Simulation summary

r²SCAN predicts that gallium-site manganese complexed with gallium-site zinc (Mn_Ga–Zn_Ga) in wurtzite GaN (lowest-energy configuration for each charge state) (remark: not checked against measurements) has a (0/-1) acceptor level above the valence band of 1.26 eV, a ∂(ε(0/-1) − E_VBM)/∂P of 12 meV/GPa and a pressure dependence of the (0/-1) level depth below E_C, d(E_C − E_T)/dP of 23 meV/GPa.
DD-r2SCAN predicts that oxygen-site carbon complexed with hafnium-site gallium (C_O–Ga_Hf) in ordered Hf0.5Zr0.5O2 (Pc, monoclinic) (alloy with ordered site occupancies, energetically preferred defect structure taken separately for each charge) (remark: not checked against measurements) has a (+1/-3) transition level above the valence band of 3.94 eV, a ∂(ε(+1/-3) − E_VBM)/∂P of 11 meV/GPa and a pressure dependence of the (+1/-3) level depth below E_C, d(E_C − E_T)/dP of 3 meV/GPa.
DD-PBE0 on r2SCAN geometries predicts that amorphous SiO2 (densified) containing one interstitial Ni atom (lowest-energy site per supercell, averaged over supercells) (remark: not checked against measurements; the glass is a bond-switching model) has a (+2/+1) double donor level above the valence band of 4.75 eV.
r2SCAN+rVV10 on r2SCAN geometries gives an extra Ge atom in organosilicate glass (SiCOH), CH2 bridge fraction 25% (lowest-energy site per supercell, averaged over supercells) (remark: not checked against measurements; the glass is a bond-switching model) a (+2/+1) double donor level above the valence band of 0.95 eV and a (+1/0) donor level above the valence band of 1.45 eV.
DD-r2SCAN predicts that oxygen-site carbon complexed with hafnium-site niobium (C_O–Nb_Hf) in monoclinic HfO2 (lowest-energy configuration for each charge state) (remark: not checked against measurements) has a (-1/-2) double acceptor level above the valence band of 5.42 eV, a ∂(ε(-1/-2) − E_VBM)/∂P of 31 meV/GPa and a pressure dependence of the (-1/-2) level depth below E_C, d(E_C − E_T)/dP of -23 meV/GPa.
DD-r2SCAN predicts that Y on Ti's site in rutile TiO2 (P42/mnm) (net spin 1 μB at charge 0 and 0 μB at charge -1) (remark: depends on the cell's size; the host itself traps this carrier about as well) has a (0/-1) acceptor level above the valence band of 0.36 eV and a (0/-1) acceptor level below the conduction band of 3.12 eV.
r2SCAN+rVV10 with HSE06 band edges gives a tungsten interstitial (W_i) in stibnite Sb2S3 (remark: a lower state may be missing; spin-orbit coupling matters here, and is left out; less sure for a partly filled d or f shell; an unsure finite-size correction) a (+6/+5) transition level above the valence band of 0.77 eV and a (+6/+5) transition level below the conduction band of 1.06 eV.
r²SCAN predicts that zinc-site tin complexed with a hydrogen interstitial (Sn_Zn–H_i) in wurtzite ZnO (P6_3mc, hexagonal) (overall spin moment 0 μB when the defect charge is +3, 1 μB when it is +2, metastable arrangement when it is +3) (remark: one charge is never the lowest (negative U); the pair isn't bound at some charges; this method missed its lab check) has a (+3/+2) triple donor level above the valence band of 0.70 eV and a (+3/+2) triple donor level below the conduction band of 0.56 eV.
rev-vdW-DF2 predicts that Zn on the Sn site with a neighbouring S vacancy in a free-standing 1T-SnS2 monolayer (remark: one charge is never the lowest in HSE06 (negative U); such values missed their lab check) has a (+1/0) donor level above the valence band of 0.06 eV, a (+1/0) donor level below the conduction band of 1.43 eV and a defect level ε(+1/0) with respect to the vacuum level of -6.89 eV.
HISS predicts that a substitutional arsenic impurity complexed with a nitrogen interstitial (As_Si–N_i) in Si-I (total magnetization (μB): 1 for q = +1, 0 for q = 0) (remark: one charge is never the lowest (negative U); this method missed its lab check) has a (+1/0) donor level above the valence band of 0.25 eV and a (+1/0) donor level below the conduction band of 1.18 eV.
HISS gives a vacancy of O in α-SnO (P4/nmm) (net spin 0 μB at charge +2 and 1 μB at charge +1) (remark: one charge is never the lowest (negative U); this method missed its lab check) a (+2/+1) double donor level above the valence band of 0.47 eV and a (+2/+1) double donor level below the conduction band of 0.48 eV.
G0W0@r2SCAN + r2SCAN relaxation energies gives germanium-site rhodium (Rh_Ge) in rutile GeO2 (P4_2/mnm, tetragonal) (remark: less sure for a partly filled d or f shell; the host's gap may be too narrow; not converged with the cell's size; not checked against measurements) a (0/-1) acceptor level above the valence band of 2.45 eV.
r²SCAN predicts that Cl on C's site next to interstitial F in 4H-SiC (P63mc) (on the hexagonal site of C, net spin 1 μB at charge +1 and 0 μB at charge 0) (remark: depends on the cell's size; this method missed its lab check) has a (+1/0) donor level above the valence band of 2.09 eV and a (+1/0) donor level below the conduction band of 0.52 eV.
rev-vdW-DF2 predicts that adsorbed Y atom (Y_ad) on free-standing monolayer 1T-PtSe2 (remark: such values missed their lab check) has a (+2/+1) double donor level above the valence band of -0.57 eV, a (+2/+1) double donor level below the conduction band of 1.87 eV and a defect level ε(+2/+1) with respect to the vacuum level of -6.43 eV.
DD-RSH-CAM gives lithium-site silver (Ag_Li) in trigonal LiNbO3 (remark: a less sure level; less sure for a partly filled d or f shell) a (+4/+3) transition level above the valence band of 1.24 eV, a (+4/+3) transition level below the conduction band of 4.96 eV, a (+3/+2) triple donor level above the valence band of 1.63 eV and a (+3/+2) triple donor level below the conduction band of 4.56 eV.
r²SCAN predicts that Li on Ga's site next to interstitial H in β-Ga2O3 (C2/m) (on the Ga site with 4 O neighbours at a mean 1.84 Å, net spin 2 μB at charge +1 and 1 μB at charge 0) (remark: this method missed its lab check) has a (+1/0) donor level above the valence band of 0.33 eV and a (+1/0) donor level below the conduction band of 2.69 eV.